Simulation summary

MACE-MPA-0 (machine-learned potential) run on Ba4HfTiZr2O12 (space group I4/mmm) finished: transverse speed of sound in a polycrystal = 3.738 km/s, elastic Debye temperature = 504.6 K